Computed values

formula; space group; method; result
Mg4S5Sr; R-3m, rhombohedral; r2SCAN; magnetic moment per atom 0.00 Bohr magnetons per atom
Co2MnSb2Ti; I-42d, tetragonal; PBE; magnetic moment per atom 0.50 Bohr magnetons per atom
HoRhSn; P-62m, hexagonal; PBE; formation energy -0.89 eV/atom
NaPb2IO6; Fm-3m; r2SCAN; magnetic moment per atom 0.00 Bohr magnetons per atom
LiScSe2; Imma, orthorhombic; r²SCAN+D4; formation energy -1.78 eV/atom
LiMn2SSe2; Cc, monoclinic; r2SCAN; formation energy -0.97 eV/atom
V3Re5B4; P1; r2SCAN; "D_calc 14.10 g/cm3; formation energy with respect to competing phases 25 meV per atom; atomization energy per atom 6.88 eV/atom; density of states at the Fermi level 0.55 per eV per atom"
BaSe4Ta2; Cmm2, orthorhombic; HSE06; calculated smallest direct gap 0.99 eV
SrMnAs2; P4/nmm; r2SCAN; magnetic moment per atom 0.00 Bohr magnetons per atom
AlLi3S4Zn; P2_1, monoclinic; r²SCANh; V/N 18.5 Å³/atom
Co6Ga2Se7S2; Cm; r2SCAN; V/N 21.4 Å³/atom
CrNaO4Ti; P1, triclinic; r²SCAN+U; "largest atomic magnetic moment 2.41 Bohr magnetons; magnetic polarization J 0.00 T; energy of the lowest non-ferromagnetic order relative to the ferromagnetic state -9.1 meV per magnetic atom"
Cl6Li3Sc; C2/m, monoclinic; r2SCAN; bulk modulus 22 GPa
MnRe; Pm-3m, cubic; r2SCAN; "D_calc 14.71 g/cm3; formation energy with respect to competing phases 80 meV per atom; atomization energy per atom 5.31 eV/atom; density of states at the Fermi level 0.69 per eV per atom"
Li5MnN2; P6/mmm, hexagonal; r2SCAN; V/N 11.1 Å³/atom
Na2SiSe3; Cc; r2SCAN; magnetic moment per atom 0.00 Bohr magnetons per atom